crystal  space group  case  theory  remark  result
Na2MgH4  I4/mmm  -  HSE06 hybrid DFT  -  bulk elastic modulus 32 GPa
MgLa₂CrO₆  R-3  -  MS1  -  electronic DOS in a window of about ±0.2 eV centered on the Fermi energy 0.481 states/eV per atom; spin polarization P close to the Fermi level 100 %; highest spin magnetic moment among all atomic sites 1.982 μ_B
CuC₂N₃  Pnma  -  GAM  doubtful  electron effective mass m* 0.67 m_e
C₁₈H₁₀Cl₂O₂S₂  P-1  at p = 4.5 GPa  rVV10  doubtful: the cell isn't fully relaxed  electron effective mass m* 4.21 m_e
Si₃NbO₈  Cmmm  -  MACE-MPA-0 (machine-learned potential)  without LO-TO splitting  highest-frequency Γ mode without LO–TO splitting 873 cm⁻¹
HfZrAg  P4/mmm  -  r2SCAN meta-GGA  -  electronic DOS in a window of about ±0.4 eV centered on the Fermi energy 0.539 states/eV per atom
MgInB₄  P6/mmm  -  WC  -  electronic DOS in a window of about ±0.2 eV centered on the Fermi energy 0.185 states/eV per atom
Ni₆Pd₂Sn₃Sb  Pmm2  -  optB88-vdW  -  electronic DOS in a window of about ±0.4 eV centered on the Fermi energy 0.658 states/eV per atom